Computed values

| Compound | Space group | Method | Remark | Result |
|---|---|---|---|---|
| BiInAl₂S₆ | C2/c | r²SCAN + SOC | - | S (undoped, τ ∝ 1/DOS, 900 K) -138 uV/K |
| Ba₂SrBi₂ | Cmc2₁ | r²SCAN + SOC | The undoped crystal's own electrons and holes change the coefficient by 10 μV/K or more up to 10¹⁹ per cm³ at 900 K, and the second set's often at heavier doping and lower temperature too. Those values hang on the gap, and on giving electrons and holes the same relaxation time. r2SCAN usually makes a gap too narrow. HSE06 gives these bands a gap of 0.88 eV | S (undoped, τ ∝ 1/DOS, 600 K) -548 uV/K; S (undoped, τ ∝ 1/DOS, 900 K) -398 uV/K |